the reaction MoHCp(CO)3* → MoHCp(CO)2* + CO* on Mo(110) precovered with 1.7 (Cp) per nm², 1.75 nm² cell | harmonic transition-state theory on RPBE//rev-vdW-DF2 (remark: an earlier saddle may be higher; may be too fast, as any rise to the separated fragments isn't counted) | log10(reaction probability per collision from the gas) at 300 °C, site blocking by the layer ignored: 0.0
the reaction MoI4* → MoI3* + I* on Si-terminated Mo3Si(110) precovered with 7.4 CH3 per nm², 1.35 nm² cell | harmonic transition-state theory on rev-vdW-DF2 (remark: this method missed its lab check on clean surfaces' barriers; the layer has a lower arrangement that the search missed; the layer rearranges into a higher form than its reference, and a lower one may exist; any barrier to entering the layer is left out; only an estimate, as no saddle converged; may be too fast, as any rise to the separated fragments isn't counted) | log10(reaction probability per collision from the gas) at 300 °C, site blocking by the layer ignored: -7.1
surface reaction Ir(acac)3(ads) → Ir(acac)2(ads) + acac(ads) on Ir(211) at an initial Al coverage of 4.4 nm⁻², 1.82 nm² cell, acac: acetylacetonate | harmonic transition-state theory on RPBE//rev-vdW-DF2 (remark: DFT didn't follow the whole path; may be too fast, as any rise to the separated fragments isn't counted) | log10 γ at 300 °C, γ = reaction probability per gas-surface collision: -17.7
*N₂H₄ → *NH₂NH + *H on Rh(211) predosed with chlorine to 5.6 atoms nm⁻², slab cell with a surface area of 1.07 nm² | harmonic transition-state theory on RPBE//rev-vdW-DF2 (remark: the layer rearranges into a higher form than its reference, and a lower one may exist; any barrier to entering the layer is left out) | log10(reaction probability per collision from the gas) at 300 °C, site blocking by the layer ignored: -7.0
reaction Hf(N(CH3)2)3(Cp)* → Hf(cyclo[CCHCHCHCH])(N(CH3)2)3* + H* on Hf/N-terminated HfN(100) | harmonic transition-state theory on RPBE//rev-vdW-DF2 | log10 γ at 300 °C, γ = reaction probability per gas-surface collision: -21.3
the reaction Co(tmeda)Cl2* → CoCl2* + tmeda* on Si-terminated CoSi2(111) precovered with 8.1 H per nm², 1.49 nm² cell, tmeda: tetramethylethylenediamine | harmonic transition-state theory on rev-vdW-DF2 (remark: this method missed its lab check on clean surfaces' barriers; the layer has a lower arrangement that the search missed; may be too fast, as any rise to the separated fragments isn't counted) | log10(reaction probability per collision from the gas) at 300 °C, site blocking by the layer ignored: 0.0
Al(CH₃)₂Cl* dissociation into Al(CH₃)₂* and Cl* on Al-terminated Al₃Ta(110) with 5.7 preadsorbed I atoms per nm², slab cell with a surface area of 1.4 nm² | harmonic transition-state theory on rev-vdW-DF2 (remark: this method missed its lab check on clean surfaces' barriers; the layer rearranges into a higher form than its reference, and a lower one may exist; any barrier to entering the layer is left out; may be too fast, as any rise to the separated fragments isn't counted) | log10(reaction probability per collision from the gas) at 300 °C, site blocking by the layer ignored: -2.5
the reaction SiH3CH3* → SiH2CH3* + H* on Si-terminated TaSi2(10-12) precovered with 6.5 I per nm², 1.53 nm² cell | harmonic transition-state theory on r2SCAN+rVV10//rev-vdW-DF2 (remark: the same calculation in rev-vdW-DF2 missed its lab check on clean surfaces' barriers; the barrier may be far too high, as the path may not begin at the reactant's lowest pose; the surface itself rearranges; the layer rearranges into a higher form than its reference, and a lower one may exist; the search may have missed a lower arrangement of the layer; the barrier may be far too high, as the top wasn't joined to the reactant; getting through the layer probably has a higher barrier; no saddle, as the path falls straight to the products) | log10(reaction probability per collision from the gas) at 300 °C, site blocking by the layer ignored: -13.7
the reaction C2H2* → 2 CH* on Ru/Si-terminated CsCl-type RuSi(110) precovered with 14.4 Si per nm², 0.97 nm² cell | harmonic transition-state theory on RPBE//rev-vdW-DF2 (remark: the barrier may be too high, as the path starts above the reactants' lowest state; the surface itself rearranges) | log10 γ at 300 °C, γ = reaction probability per gas-surface collision: -6.3
HCN* dissociation into CH* and N* on Si-terminated NbSi₂(101̄2) with 3.9 preadsorbed Cl atoms per nm², slab cell with a surface area of 1.53 nm² | harmonic transition-state theory on RPBE//rev-vdW-DF2 (remark: the barrier may be far too high, as the path may not begin at the reactant's lowest pose; any barrier to entering the layer is left out) | log10(reaction probability per collision from the gas) at 300 °C, site blocking by the layer ignored: -1.0
dissociation of adsorbed SiH₃N(CH₃)₂ into adsorbed SiH₂N(CH₃)₂ and H on W-covered, Si-terminated tetragonal WSi₂(112) (18.5 W nm⁻²), slab cell with a surface area of 1.24 nm² | harmonic transition-state theory on r2SCAN+rVV10//rev-vdW-DF2 (remark: the same calculation in rev-vdW-DF2 missed its lab check on clean surfaces' barriers; the saddle has no imaginary mode on a rigid slab; the layer is metastable; may be too fast, as any rise to the separated fragments isn't counted) | log10 γ at 300 °C, γ = reaction probability per gas-surface collision: 0.0
reaction Ni(dmap)2* → Ni(dmap)* + dmap* on Al/Ni-terminated NiAl(110) precovered with 11.0 H per nm², 1.64 nm² cell, dmap: 1-dimethylamino-2-propoxide | harmonic transition-state theory on rev-vdW-DF2 (remark: this method missed its lab check on clean surfaces' barriers; the barrier may be far too high, as the path may not begin at the reactant's lowest pose; the saddle has no imaginary mode on a rigid slab; the surface itself rearranges; a lower path may have been missed; any barrier to entering the layer is left out; DFT didn't follow the whole path; may be too fast, as any rise to the separated fragments isn't counted) | log10(reaction probability per collision from the gas) at 300 °C, site blocking by the layer ignored: 0.0
N₂H₄* → NH₂NH* + H* on Ru(0001) with 1.3 2,4-dimethylpentadienyl ligands per nm² preadsorbed, 1.59 nm² cell, dmpd: 2,4-dimethylpentadienyl | harmonic transition-state theory on RPBE//rev-vdW-DF2 (remark: any barrier to entering the layer is left out) | log10(reaction probability per collision from the gas) at 300 °C, site blocking by the layer ignored: -6.1
reaction ScCp3* → Sc(cyclo[CCHCHCHCH])Cp2* + H* on Al/Sc-terminated Al3Sc(111) precovered with 2.5 CH3CH(CH2)CH3 per nm², slab cell with a surface area of 2.03 nm² | harmonic transition-state theory on r2SCAN+rVV10//rev-vdW-DF2 (remark: the same calculation in rev-vdW-DF2 missed its lab check on clean surfaces' barriers; any barrier to entering the layer is left out; may be too fast, as any rise to the separated fragments isn't counted) | log10(reaction probability per collision from the gas) at 300 °C, site blocking by the layer ignored: 0.0
the reaction IrCl(CO)3* → Ir(CO)3* + Cl* on Al/Ir-terminated IrAl(110) precovered with 7.8 H per nm², 1.02 nm² cell | harmonic transition-state theory on rev-vdW-DF2 (remark: this method missed its lab check on clean surfaces' barriers; may be too fast, as any rise to the separated fragments isn't counted) | log10(reaction probability per collision from the gas) at 300 °C, site blocking by the layer ignored: 0.0
reaction SiH3CH3* → SiH2CH3* + H* on Si-terminated IrSi(011) (axes b < a < c) precovered with 2.5 CH2CHCH2 per nm², slab cell with a surface area of 1.57 nm² | harmonic transition-state theory on optB88-vdW//rev-vdW-DF2 (remark: the same calculation in rev-vdW-DF2 missed its lab check on clean surfaces' barriers; any barrier to entering the layer is left out) | log10(reaction probability per collision from the gas) at 300 °C, site blocking by the layer ignored: -3.5
reaction AlH3(N(CH3)3)* → AlH3* + N(CH3)3* on Al-terminated θ-CuAl2(001) precovered with 3.3 (Cp) per nm², slab cell with a surface area of 1.83 nm² | harmonic transition-state theory on rev-vdW-DF2 (remark: this method missed its lab check on clean surfaces' barriers; the barrier may be far too high, as the path may not begin at the reactant's lowest pose; the saddle has no imaginary mode on a rigid slab; the surface itself rearranges; the layer rearranges into a higher form than its reference, and a lower one may exist; the search may have missed a lower arrangement of the layer; any barrier to entering the layer is left out; may be too fast, as any rise to the separated fragments isn't counted) | log10(reaction probability per collision from the gas) at 300 °C, site blocking by the layer ignored: -5.8
Cl loss from adsorbed CoCl₂ to give CoCl* and Cl* on the Al/Co termination of CoAl(110) after preadsorption of 5.5 C₂H₅/nm², slab cell with a surface area of 0.91 nm² | harmonic transition-state theory on RPBE//rev-vdW-DF2 (remark: the saddle has no imaginary mode on a rigid slab; the layer rearranges into a higher form than its reference, and a lower one may exist; the search may have missed a lower arrangement of the layer) | log10(reaction probability per collision from the gas) at 300 °C, site blocking by the layer ignored: -4.4
decomposition of AlCl* to Al* and Cl* on the (110) surface of RhAl, Al/Rh-terminated and precovered with 8.9 O per nm², slab cell with a surface area of 1.01 nm² | harmonic transition-state theory on optB88-vdW//rev-vdW-DF2 (remark: the same calculation in rev-vdW-DF2 missed its lab check on clean surfaces' barriers; the saddle has no imaginary mode on a rigid slab; the surface itself rearranges; the layer rearranges into a higher form than its reference, and a lower one may exist; may include a further rebuilding of the surface; any barrier to entering the layer is left out) | log10(reaction probability per collision from the gas) at 300 °C, site blocking by the layer ignored: 0.0
elementary step Ni(PF₃)₄* → Ni(PF₃)₃* + PF₃* on NiSi(111) (Ni/Si termination) precovered with 3.9 I per nm², slab cell with a surface area of 1.54 nm² | harmonic transition-state theory on RPBE//rev-vdW-DF2 (remark: may be too fast, as any rise to the separated fragments isn't counted) | log10(reaction probability per collision from the gas) at 300 °C, site blocking by the layer ignored: -15.9
reaction Ru(C6H6)(chd)* → Ru(cyclo[CCHCHCHCHCH])(chd)* + H* on Al-terminated RuAl(100) precovered with 16.1 H per nm², 1.61 nm² cell, chd: 1,3-cyclohexadiene | harmonic transition-state theory on rev-vdW-DF2 (remark: this method missed its lab check on clean surfaces' barriers; the barrier may be too high, as the path starts above the reactants' lowest state; any barrier to entering the layer is left out; may be too fast, as any rise to the separated fragments isn't counted) | log10(reaction probability per collision from the gas) at 300 °C, site blocking by the layer ignored: -2.5
reaction Si₂Cl₆* → 2 SiCl₃* on Co/Si-terminated CoSi(100) precovered with 3.4 PF₃ per nm², slab cell with a surface area of 1.17 nm² | harmonic transition-state theory on RPBE//rev-vdW-DF2 (remark: the barrier may be far too high, as the path may not begin at the reactant's lowest pose; may be too fast, as any rise to the separated fragments isn't counted; further bonds break past the saddle) | log10(reaction probability per collision from the gas) at 300 °C, site blocking by the layer ignored: -38.6
the reaction Ti(C6H6)2* → Ti(cyclo[CCHCHCHCHCH])(C6H6)* + H* on Si-terminated C54-TiSi2(111) precovered with 13.2 H per nm², 1.82 nm² cell | harmonic transition-state theory on rev-vdW-DF2 (remark: this method missed its lab check on clean surfaces' barriers; the layer has a lower arrangement that the search missed; the surface itself rearranges; counts from the reactant's rearranged layer; the search may have missed a lower arrangement of the layer; may include a further rebuilding of the surface; any barrier to entering the layer is left out; may be too fast, as any rise to the separated fragments isn't counted) | log10(reaction probability per collision from the gas) at 300 °C, site blocking by the layer ignored: -5.1
reaction SiH3N(CH3)2* → N(CH3)2* + SiH3* on Ni-terminated δ-Ni2Si(100) (axes b < a < c) precovered with 22.9 Ni per nm², slab cell with a surface area of 1.05 nm² | harmonic transition-state theory on RPBE//rev-vdW-DF2 (remark: may be too fast, as any rise to the separated fragments isn't counted) | log10 γ at 300 °C, γ = reaction probability per gas-surface collision: -6.9
SiH₂Cl₂(ads) → SiHCl₂(ads) + H(ads) on Si-terminated NiSi₂(111), PF₃-precovered at 1.7 nm⁻², slab cell with a surface area of 1.15 nm² | harmonic transition-state theory on RPBE//rev-vdW-DF2 | log10(reaction probability per collision from the gas) at 300 °C, site blocking by the layer ignored: -10.5
reaction Mo(C6H6)2* → Mo(cyclo[CCHCHCHCHCH])(C6H6)* + H* on Si-terminated tetragonal MoSi2(112) precovered with 6.1 Cl per nm², slab cell with a surface area of 1.65 nm² | harmonic transition-state theory on r2SCAN+rVV10//rev-vdW-DF2 (remark: the same calculation in rev-vdW-DF2 missed its lab check on clean surfaces' barriers; the surface itself rearranges; the layer rearranges into a higher form than its reference, and a lower one may exist; the search may have missed a lower arrangement of the layer; may include a further rebuilding of the surface; any barrier to entering the layer is left out; only an estimate, as no saddle converged; may be too fast, as any rise to the separated fragments isn't counted) | log10(reaction probability per collision from the gas) at 300 °C, site blocking by the layer ignored: -4.0